Simulation summary

| Formula | Symmetry | Method | Result |
|---|---|---|---|
| Ba2P6O17 | P21/c | DFT (r2SCAN) | DOS effective mass md* of the conduction band 0.58 m_e; effective conduction band density of states (300 K) 1.1e+19 cm^-3; E_CB2 − E_CB1 0.25 eV; hole effective mass mp* 34 m_e; mdh* 18 m_e; effective density of states at the valence band edge at 300 K 1.9e+21 cm^-3 |
| CeNdO2Cl2 | P4mm | r2SCAN+U | DOS effective mass md* of the conduction band 1.2 m_e; effective conduction band density of states (300 K) 3.4e+19 cm^-3; gap to the next-higher conduction band in the same spin channel 0.37 eV; absolute energy difference between the majority- and minority-spin conduction band edges 0.48 eV; hole effective mass mp* 27 m_e; mdh* 11 m_e |
| LiCr2PaO8 | I-4m2 | DFT (r2SCAN) | DOS effective mass md* of the conduction band 16 m_e; effective conduction band density of states (300 K) 1.6e+21 cm^-3; gap to the next-higher conduction band in the same spin channel 0.00 eV; hole effective mass mp* 8.8 m_e; mdh* 6.2 m_e; effective density of states at the valence band edge at 300 K 3.9e+20 cm^-3 |
| LaAuOS | Cmme | DFT (r2SCAN) | DOS effective mass md* of the conduction band 1.2 m_e; effective conduction band density of states (300 K) 3.4e+19 cm^-3; E_CB2 − E_CB1 0.75 eV; hole effective mass mp* 0.37 m_e; mdh* 0.48 m_e; effective density of states at the valence band edge at 300 K 8.5e+18 cm^-3 |
| RbAuTe | Pmma | r2SCAN+rVV10 | DOS effective mass md* of the conduction band 0.58 m_e; effective conduction band density of states (300 K) 1.1e+19 cm^-3; E_CB2 − E_CB1 0.99 eV; hole effective mass mp* 0.62 m_e; mdh* 0.75 m_e; effective density of states at the valence band edge at 300 K 1.6e+19 cm^-3 |
| NaBS4O14 | P21/c | DFT (r2SCAN) | DOS effective mass md* of the conduction band 0.80 m_e; effective conduction band density of states (300 K) 1.8e+19 cm^-3; E_CB2 − E_CB1 0.47 eV; hole effective mass mp* 34 m_e; mdh* 17 m_e; effective density of states at the valence band edge at 300 K 1.8e+21 cm^-3 |
| Rb3SmCl6 | P21/c | r2SCAN+rVV10 | DOS effective mass md* of the conduction band 6.4 m_e; effective conduction band density of states (300 K) 4.1e+20 cm^-3; E_CB2 − E_CB1 0.00 eV; hole effective mass mp* 12 m_e; mdh* 14 m_e; effective density of states at the valence band edge at 300 K 1.4e+21 cm^-3 |
| Ba4SbAsO | I4mm | r2SCAN+rVV10 | DOS effective mass md* of the conduction band 0.32 m_e; effective conduction band density of states (300 K) 4.6e+18 cm^-3; E_CB2 − E_CB1 0.38 eV; hole effective mass mp* 0.39 m_e; mdh* 0.86 m_e; effective density of states at the valence band edge at 300 K 2e+19 cm^-3 |
| Zn2InSbO6 | R3 | DFT (r2SCAN) | DOS effective mass md* of the conduction band 0.23 m_e; effective conduction band density of states (300 K) 2.8e+18 cm^-3; E_CB2 − E_CB1 4.45 eV; hole effective mass mp* 4.2 m_e; mdh* 8.3 m_e; effective density of states at the valence band edge at 300 K 6e+20 cm^-3 |
| Fr2Na2IrO4 | C2/m | DFT (r2SCAN) | DOS effective mass md* of the conduction band 19 m_e; effective conduction band density of states (300 K) 2.1e+21 cm^-3; gap to the next-higher conduction band in the same spin channel 0.05 eV; hole effective mass mp* 26 m_e; mdh* 9.6 m_e; effective density of states at the valence band edge at 300 K 7.5e+20 cm^-3 |
| Na4Cu(P3O9)2·4H2O | P-1 | DFT (r2SCAN) | DOS effective mass md* of the conduction band 18 m_e; effective conduction band density of states (300 K) 1.9e+21 cm^-3; gap to the next-higher conduction band in the same spin channel 3.02 eV; absolute energy difference between the majority- and minority-spin conduction band edges 3.01 eV; mdh* 13 m_e; effective density of states at the valence band edge at 300 K 1.2e+21 cm^-3 |
| MgB2C2 | Cmce | DFT (r2SCAN) | DOS effective mass md* of the conduction band 1.4 m_e; effective conduction band density of states (300 K) 4.3e+19 cm^-3; E_CB2 − E_CB1 0.00 eV; hole effective mass mp* 0.64 m_e; mdh* 1.6 m_e; effective density of states at the valence band edge at 300 K 5e+19 cm^-3 |
| AgCu4(AsO4)3 | C2/c | DFT (r2SCAN) | DOS effective mass md* of the conduction band 8.4 m_e; effective conduction band density of states (300 K) 6.1e+20 cm^-3; gap to the next-higher conduction band in the same spin channel 0.00 eV; hole effective mass mp* 6.7 m_e; mdh* 6.1 m_e; effective density of states at the valence band edge at 300 K 3.8e+20 cm^-3 |
| NaInBr3 | R3 | r2SCAN+rVV10 | DOS effective mass md* of the conduction band 3.2 m_e; effective conduction band density of states (300 K) 1.4e+20 cm^-3; E_CB2 − E_CB1 1.97 eV; hole effective mass mp* 2.6 m_e; mdh* 7.5 m_e; effective density of states at the valence band edge at 300 K 5.1e+20 cm^-3 |
| HfS2 | P21/m | DFT (r2SCAN) | DOS effective mass md* of the conduction band 0.64 m_e; effective conduction band density of states (300 K) 1.3e+19 cm^-3; E_CB2 − E_CB1 0.61 eV; hole effective mass mp* 0.76 m_e; mdh* 1.2 m_e; effective density of states at the valence band edge at 300 K 3.4e+19 cm^-3 |
| K2Mg2Se2S | C2/m | r2SCAN+rVV10 | DOS effective mass md* of the conduction band 0.28 m_e; effective conduction band density of states (300 K) 3.8e+18 cm^-3; E_CB2 − E_CB1 1.35 eV; hole effective mass mp* 2.0 m_e; mdh* 3.4 m_e; effective density of states at the valence band edge at 300 K 1.6e+20 cm^-3 |
| Ca4O3F2 | C2/m | DFT (r2SCAN) | DOS effective mass md* of the conduction band 0.57 m_e; effective conduction band density of states (300 K) 1.1e+19 cm^-3; E_CB2 − E_CB1 1.05 eV; hole effective mass mp* 2.7 m_e; mdh* 5.2 m_e; effective density of states at the valence band edge at 300 K 3e+20 cm^-3 |
| CsP2IO8 | C2/m | DFT (r2SCAN) | DOS effective mass md* of the conduction band 4.6 m_e; effective conduction band density of states (300 K) 2.5e+20 cm^-3; E_CB2 − E_CB1 0.39 eV; hole effective mass mp* 2.7 m_e; mdh* 4.8 m_e; effective density of states at the valence band edge at 300 K 2.6e+20 cm^-3 |
| Gd4Te3Se4 | C2/m | r2SCAN+rVV10 | DOS effective mass md* of the conduction band 1.9 m_e; effective conduction band density of states (300 K) 6.6e+19 cm^-3; gap to the next-higher conduction band in the same spin channel 0.25 eV; hole effective mass mp* 0.84 m_e; mdh* 1.6 m_e; effective density of states at the valence band edge at 300 K 5.2e+19 cm^-3 |
| ScNbO4 | Cmmm | DFT (r2SCAN) | DOS effective mass md* of the conduction band 1.1 m_e; effective conduction band density of states (300 K) 3.1e+19 cm^-3; E_CB2 − E_CB1 0.75 eV; hole effective mass mp* 2.0 m_e; mdh* 2.0 m_e; effective density of states at the valence band edge at 300 K 7.3e+19 cm^-3 |
| Cs3LiIrO4 | C2/c | DFT (r2SCAN) | DOS effective mass md* of the conduction band 18 m_e; effective conduction band density of states (300 K) 1.9e+21 cm^-3; gap to the next-higher conduction band in the same spin channel 0.00 eV; hole effective mass mp* 46 m_e; mdh* 18 m_e; effective density of states at the valence band edge at 300 K 2e+21 cm^-3 |
| C10H13BiCl2O2 | P-1 | r2SCAN+rVV10 | DOS effective mass md* of the conduction band 6.9 m_e; effective conduction band density of states (300 K) 4.5e+20 cm^-3; E_CB2 − E_CB1 0.15 eV; hole effective mass mp* 4.3 m_e; mdh* 4.7 m_e; effective density of states at the valence band edge at 300 K 2.5e+20 cm^-3 |
| CsLaCo2Br8 | R-3 | r2SCAN+U+rVV10 | DOS effective mass md* of the conduction band 21 m_e; effective conduction band density of states (300 K) 2.4e+21 cm^-3; gap to the next-higher conduction band in the same spin channel 0.20 eV; hole effective mass mp* 5.6 m_e; mdh* 8.7 m_e; effective density of states at the valence band edge at 300 K 6.4e+20 cm^-3 |
| AgF3 | P6122 | DFT (r2SCAN) | DOS effective mass md* of the conduction band 3.2 m_e; effective conduction band density of states (300 K) 1.5e+20 cm^-3; E_CB2 − E_CB1 0.07 eV; hole effective mass mp* 1.8 m_e; mdh* 2.4 m_e; effective density of states at the valence band edge at 300 K 9.4e+19 cm^-3 |